First-principles data

Formula & Symmetry & Case & Functional & Remark & Result \\
\hline
gas-phase reaction Ti(OMe)4 + H2 → TiH(OMe)3 + MeOH & - & - & PBE0-D3(BJ) & - & magnitude of the imaginary frequency at the transition state 1070 cm⁻¹; R(H-H) at the transition state, bond breaking 1.014 Å; Ti-O distance of the breaking bond at the TS 2.047 Å; O···H separation in the TS structure for the nascent bond 1.226 Å; Ti···H separation in the TS structure for the nascent bond 1.933 Å \\
β-ZrF$_4$ (-111) facet & - & ligand transfer F* + HCl → Cl* + HF, which hands Cl to a top Zr atom (originally bonded to 6 F), in-plane supercell area: 1.80 nm2 & RPBE//r2SCAN+rVV10 & not checked against measurements & adsorption energy of the unreacted molecule (negative = exothermic) 0.11 eV; E$_{rxn}$, isolated reactants to isolated products 0.35 eV; reaction energy with products still adsorbed, relative to the separated reactants 0.54 eV; energy change on desorption of the gaseous product -0.18 eV \\
B-O bond cleavage in BF$_2$-OSi(OH)$_3$ (a borosilicate glass cluster model) by HF with H$_3$O⁺ in aqueous solution & - & 1 M pre-complexed etchant, +3 explicit H2O, associative route & LC-ωPBE-D3(BJ)/SMD//B3LYP-D4 & this method missed its lab check; no saddle was found, so a constrained structure stands in for it & ΔG(separated reactants → B-O cleavage TS3) at 25 °C 43.9 kJ/mol \\
LuNiAl & P-62m & r2SCAN-optimized geometry & LAK & - & ⟨v$_F$⟩ 4.81 ×10⁵ m/s \\
single ruthenium adatom at a B step with a triangular microfacet on Ru(0001), with Mg in every third edge site & - & - & DFT-PBEsol & the same calculation in r2SCAN+rVV10 missed its lab check on metal adatoms; the adatom is metastable, as it's lower once it enters or rearranges the surface; functionals disagree on its spin; the added element's arrangement is assumed & adatom adsorption energy at the lower step edge, referenced to the isolated atom (negative if bound) -6.867 eV \\
gaseous GeH3(NHMe) & - & name: (methylamino)germane & binary-encounter-Bethe (BEB) theory on Hartree-Fock orbitals with an ωB97M-V threshold & not checked against measurements & total electron-impact ionization cross section at 70 eV 9.72 Å²; total electron-impact ionization cross section at 100 eV 9.32 Å²; total electron-impact ionization cross section at 200 eV 7.22 Å²; total electron-impact ionization cross section at 500 eV 4.15 Å²; total electron-impact ionization cross section at 1000 eV 2.49 Å² \\
superlattice of alternating (001) layers of anatase TiO$_2$ and SnO$_2$ & - & alternating layers 2 and 2 cation planes thick, mechanically free & HSE06 on r2SCAN+rVV10 geometries & not checked against measurements & energy relative to 0.5 anatase TiO2 + 0.5 rutile SnO2 184.2 meV per formula unit \\
O(2×1)/Mo(110) with threefold-hollow adsorption at θ_O = 0.5 & - & N atom (bonded to 2 H and C, and to Mo of the surface) of intact adsorbed aniline, at a coverage of 0.89/nm² & PBEsol ΔSCF on r2SCAN+rVV10 geometries & not checked against measurements & core-level N 1s binding-energy shift (relative to N bonded to 2 H and C in gaseous aniline, after adding the adsorbate-free surface's work function) 0.02 eV \\
α-cristobalite SiO2(101) with 4.9 single silanols per nm² & - & band of the rock of CH3 bonded to N (the 4th highest in wavenumber of 5 such; 4 modes per cell) at the reacting site after the step O-H* + SiMe2(NMe2)2 → O-SiMe(NMe2)2* + CH4, 1.6 nm² cell & DFT-PBEsol & not checked against measurements; the product may have lower forms & IR band intensity per simulation cell (electric field along the surface normal) 7.5 km/mol \\
SiO$_2$ on (001) silicon (model 2) & - & Si atom (bonded to 1 O at 1.69 Å and 3 Si at 2.35 to 2.45 Å; 1.7 Å from the defect's centre; 2.6 Å into the Si from the interface) at a regular Si-Si bond with added S (charge 0; 1.6 Å into the Si from the interface) in a stack & r2SCAN ΔSCF on HSE06 geometries & atoms' shifts narrowly missed their lab check; one small model of the interface; the passivant doesn't stay bonded at the defect; the named bond stays whole, and another breaks; the frozen core made Si's shifts 12% too large in test molecules & Si 2p core-level binding-energy shift ΔE$_B$ from the average peak position inside the pristine silicon 1.03 eV \\
the gas-phase dissociation Ta(NtBu)Br → Ta(NtBu) + Br & - & - & B2GP-PLYP-D3(BJ)//ωB97X-D3(BJ) & not checked against measurements; includes a large, rough spin-orbit shift; a ground state's spin is unsure & dissociation energy at 0 K 3.92 eV \\
wurtzite GaN & P6$_3$mc & point defect Au$_{Ga}$, charge-state-specific ground-state geometry & DD-r2SCAN & not checked against measurements & relaxation volume for q = -1, E$_F$ at the VBM 8.6 Å3; relaxation volume in charge state -1 with the Fermi level at the conduction band minimum 2.6 Å3; formation energy shift per percent of tensile biaxial (001) strain, q = -1, at E$_F$ = E$_V$ -190 meV/%; slope of defect formation energy vs. tensile strain, uniaxial stress along [100], charge -1, Fermi level at the valence band edge -64 meV/% \\